Within GGA-PBEsol, the (1 0 0) surface plane of Ag5Cu2 (C2/m) (14.2 Å thick layer) is found to have a γ_surf of 1.34 J/m2.
Within GGA-PBEsol, a neutral Pt-for-Cm substitution in CmPt2 (Fd-3m) (24-atom host supercell) is found to have an electronic density of states near the Fermi level (within about 0.4 eV) of 0.588 states/eV per atom, a spin polarisation of the electronic states near the Fermi level of -1.26 %, a net magnetic moment of the simulation cell (spin only) of 48.29 μB and a maximum site-projected spin moment of 6.696 μB.